DFT results

compound & symmetry & system & functional & result & measured \\
\hline
ferroelectric orthorhombic ZrO$_2$ & - & (010) facet, 15.2 Å thick film & LDA & E$_{vac}$ − E$_{CBM}$ 3.87 eV & ZrO2 (phase not stated): electron affinity 2.5 eV \\
β-InSe & P63/mmc & - & r2SCAN+D3(BJ) & volume 29.7 Å³ per atom & - \\